formula & space group & case & method & remark & result \\
\hline
dissociation of adsorbed NH2N into adsorbed NH2 and N on Ru(10-15) & - & - & harmonic transition-state theory on r²SCAN+rVV10//rev-vdW-DF2 & the same calculation in rev-vdW-DF2 missed its lab check on barriers & log10 of the rate constant of the forward reaction in s⁻¹ at 200 °C 10.6; log10 of the rate constant of the forward reaction in s⁻¹ at 300 °C 11.0; log10 of the rate constant of the forward reaction in s⁻¹ at 400 °C 11.3; log10 of the reverse rate constant in s⁻¹ at 300 °C, per site at unit coverages -8.5 \\
amorphous Si3N4 film surface with NH2 and NH site densities of 4.3 and 4.3 nm⁻², respectively & - & dicarbonyl(cyclopentadienyl)(ethyl)ruthenium adsorbed on a full inhibitor layer of acetylacetone (enol) (bound by Hacac + NH2* → C5H7O2* + NH3; 3.4 per nm²), 1.16 nm² supercell & r²SCAN+rVV10 & not checked against measurements; one patch of a glass that a learned potential made; the slab has a lower form & molecular ΔE_ads (negative for binding) -0.67 eV \\
gas-phase reaction CoMe(CO)4 → CoMe(CO)3 + CO & - & - & a collision-limit estimate on ωB97M(2)//PBE0-D3(BJ) & not checked against measurements; a ground state's spin is unsure & log10 of an upper bound on the high-pressure rate constant in s⁻¹ at 200 °C -0.3; log10 of an upper bound on the high-pressure rate constant in s⁻¹ at 300 °C 3.0; log10 of an upper bound on the high-pressure rate constant in s⁻¹ at 400 °C 5.3 \\
XeF2 adsorbed on hydroxylated monoclinic ZrO2(-111), with 4.5 bridging OH per nm² & - & coverage 0.75 per nm², intact & r²SCAN+rVV10 & at best metastable, as a reacted form is lower in r2SCAN+rVV10 & min. d(F–Zr), adsorbate F to surface Zr 2.36 Å; largest change in Xe-F bond length on adsorption 0.078 Å \\
initially clean α-MoO3(010) surface with 3.1 O atoms per nm² each replaced by 2 F & - & 1.29 nm² surface cell & r²SCAN+rVV10 & a rebuilt layer, which a real surface needn't reach; from a provisional projection; the slab may be too thin & average ICOHP per intact Mo–O backbond prior to modification, for raised surface Mo coordinated to 3 added F -2.73 eV; average ICOHP(Mo–O) after modification over the back bonds that remain intact for a lifted surface Mo bound to 3 added F -4.76 eV \\
HF2⁻-induced Si–N scission of Si(OSiH3)2(OH)-NHSiH3 (SiON cluster model) in water & - & 3 additional explicit H₂O, etchant at 1 mol L⁻¹, associative reaction path & r²SCAN-D4/SMD//B3LYP-D4 & this method missed its lab check; a lower path may exist; ωB97M-V's Si-N barriers are far below those from measured etch rates & free energy of activation ΔG_act (25 °C, max. rise from reactants or any prior minimum) 49.6 kJ mol⁻¹; log10 k (Eyring, per bond, k in s⁻¹, 25 °C, 1 M etchant) 4.1 \\
amorphous InGaZnO4 & - & O atom (bonded to 2 Ga and 2 Zn; 2.81 Å from the defect) at an O vacancy holding one H (charge -1; as H on metal; the missing O was bonded to 2 Ga and 1 Zn; nearest metals Ga at 1.9 Å, Zn at 2.1 Å, Ga at 2.7 Å, Ga at 3.1 Å and Zn at 3.4 Å) & LAK on r²SCAN geometries & such values missed their lab check; a learned potential made the glass; it may ionize in a larger cell; metals trap two of the electrons, and in HSE06 such forms are almost never as stable as charge +1 & C_Q(¹⁷O) 2.80 MHz \\
In-Ga-Zn oxide (amorphous, 2:2:1 metal atomic ratio) & - & hydroxyl's O at interstitial H (charge +1) & HSE06 on r²SCAN geometries & such values missed their lab check; a learned potential made the glass; some sites include a lasting rearrangement of the glass & site-averaged magnitude of C_Q for ¹⁷O coordinated to 2 In and 1 Ga (3 sites) 5.73 MHz; site-averaged magnitude of C_Q for ¹⁷O coordinated to 2 In and 1 Zn (4 sites) 5.44 MHz; size of the quadrupole coupling C_Q of ¹⁷O (mean over the 3 sites where it's bonded to 3 In) 4.26 MHz; site-averaged magnitude of C_Q for ¹⁷O coordinated to 1 In and 1 Ga (5 sites) 5.72 MHz; size of the quadrupole coupling C_Q of ¹⁷O (mean over the 4 sites where it's bonded to 1 In, 1 Ga and 1 Zn) 5.63 MHz; site-averaged magnitude of C_Q for ¹⁷O coordinated to 1 In and 1 Zn (3 sites) 6.27 MHz \\
aluminum nitride & - & B dopant on an Al site, using elemental reference phases for the atomic chemical potentials & r²SCAN with HSE06 band edges & not checked against measurements & defect formation energy with EF halfway between the VBM and CBM 2.56 eV; preferred defect charge q with the electron chemical potential at mid-gap 0.00 e \\
germanium & - & Ta in an interstitial position, at the global minimum of its migration energy profile & HSE06 hybrid DFT & the same calculation in r2SCAN missed its lab check & relaxation volume ΔV_rel of the +2 charge state, Fermi energy at the valence band edge 17.3 Å3; relaxation volume ΔV_rel of the +2 charge state, Fermi energy at the conduction band edge 33.6 Å3 \\
fluorine atom bound to the bare rhenium(0001) surface & - & at an adsorbate coverage of 0.95 per square nanometre & vdW-DF2 & the same calculation in r2SCAN+rVV10 missed its lab check & electronic adsorption energy ΔE_ads, exothermic negative -4.19 eV; adsorption energy relative to ½ F2 -3.28 eV \\
the gas-phase dissociation nPrSH → CH2CH2SH + CH3 & - & parent molecule: 1-propanethiol & ωB97M-V//ωB97X-D3(BJ) & not checked against measurements & energy required to break the bond at T = 0 K 3.77 eV \\
N dangling bond with three Ga back bonds close to the interface of Al2O3 on (0001) Al0.25Ga0.75N & - & 1.0 Å into the Al0.25Ga0.75N from interface 2, the N face, (000-1), of Al0.25Ga0.75N against Al2O3, total charge 0, reaction: N• + H2 → N-H + H & r2SCAN meta-GGA & one path at one site in one model; a doubtful saddle; no saddle lies above both ends; the start was held apart, and is no minimum; not checked against measurements & forward barrier height 0.00 eV \\
bixbyite indium oxide & Ia-3, no. 206 & O vacancy, charge +1, spin 1/2, about C1 symmetry, nucleus: In with 5 O at 2.11 to 2.16 Å, 4.06 Å from the atom with the most spin & PBEsol on HSE06 geometries & probably depends on the cell's size & NQCC of ¹¹⁵In 222 MHz; Voronoi spin population of the atom 0.054 electrons \\
(OH + H)/Si(100)-(2×1) (one pair per dimer, all OH on one side of the row) & - & O atom (in C2H4O; bonded to C, and to Si of the surface) of reacted MeCHO (inserted into a surface Si-Si bond), surface concentration Γ = 0.85 nm⁻² & PBEsol ΔSCF on r²SCAN+rVV10 geometries & not checked against measurements; other products may be lower & core-level O 1s binding-energy shift (relative to O bonded to C in gaseous MeCHO) -2.38 eV \\
indium arsenide & F-43m, no. 216 & decohesion between adjacent (110) planes, interlayer spacing 2.16 Å at the cut, mixed In/As termination on both faces & r2SCAN meta-GGA & not checked against measurements & relaxed work of separation W_sep in the 1×1 surface cell (both surfaces combined) 1.141 J/m^2; unrelaxed work of separation (both surfaces combined) 1.941 J/m^2; peak tensile stress in unrelaxed cleavage 12.3 GPa; opening displacement at peak traction 0.6 Å; ideal work of separation per severed bond (no relaxation) 1.60 eV \\
the reaction SiH3I* → SiH3* + I* on Si-terminated PtSi(011) (axes b < a < c) & - & - & harmonic transition-state theory on optB88-vdW//rev-vdW-DF2 & the same calculation in rev-vdW-DF2 missed its lab check on barriers & log10 of the rate constant of the forward reaction in s⁻¹ at 200 °C 10.7; log10 of the rate constant of the forward reaction in s⁻¹ at 300 °C 11.0; log10 of the rate constant of the forward reaction in s⁻¹ at 400 °C 11.1; log10 of the reverse rate constant in s⁻¹ at 300 °C, per site at unit coverages -0.7; log10 of the reaction probability per incident gas molecule at 300 °C -0.5 \\
monoclinic (P21/c) HfO2 with Y on 6.25% of the cation sites and F on 3.12% of the anion sites & - & stress-free, one quasi-random Hf30Y2O62F2 cell & r²SCAN+rVV10 & not checked against measurements & isotropic aggregate bulk modulus, (KV + KR)/2 191 GPa; shear modulus G (VRH) 99 GPa \\
(0001)-oriented α-Al2O3 with 0.7 HBr/nm² adsorbed on a previously adsorbate-free surface & - & 1.37 nm² surface cell & rev-vdW-DF2//r²SCAN+rVV10 & - & vacuum-level shift ΔE_vac from the unmodified surface, with the slab-interior potential as reference 0.66 eV \\
dissociative electron ionisation of an isolated RuF2(NH2) molecule into RuF(NH2)⁺, atomic fluorine and 2 outgoing electrons & - & - & r²SCAN-D4//ωB97X-D3(BJ) & not checked against measurements; a ground state's spin is unsure & 0 K thermochemical threshold energy 12.58 eV \\
Sb-doped β-Ga2O3 (C2/m, 8.33% of Ga sites substituted, 3.2×10²¹ cm⁻³) & - & neutral dopant in a periodic supercell, site coordinated by 6 O, undoped r2SCAN lattice parameters, Cs site symmetry, without SOC & LAK on r²SCAN geometries & not checked against measurements; one dopant per cell can't show mixed charge states & number of free carriers per dopant atom in the host bands 0.00 \\
RuCp2 adsorbed on hydroxylated monoclinic HfO2(-111), with 2.3 terminal OH and 2.3 bridging OH per nm² & - & coverage 0.76 per nm², intact & ωB97M-V//r²SCAN+rVV10 & not checked against measurements & electronic adsorption energy ΔE_ads, exothermic negative -0.85 eV \\
NiSi2(111)-Si surface carrying an atomic Cl adlayer & - & surface cell area 1.15 nm² & optB88-vdW//rev-vdW-DF2 & not checked against measurements & mean formation energy per adsorbate at 0.9 per nm², against Cl2(g) -2.20 eV; mean formation energy per adsorbate at 3.5 per nm², against Cl2(g) -2.16 eV; mean formation energy per adsorbate at 5.2 per nm², against Cl2(g) -2.10 eV; mean formation energy per adsorbate at 7.8 per nm², against Cl2(g) -2.06 eV \\
BN & F-43m & vacancy of N, charge 0, spin 1/2, about D2d symmetry, nucleus: N with 4 B at 1.56 Å, 3.89 Å from the atom with the most spin, mean of 8 alike & DD-PBE0 on HSE06 geometries & - & isotropic hyperfine parameter A_iso of ¹⁴N 0.94 MHz; axial part b of the ¹⁴N hyperfine interaction (A∥ = a_iso + 2b) 0.16 MHz; e²Qq/h (¹⁴N) -0.02 MHz; Voronoi spin population of the atom 0.002 electrons \\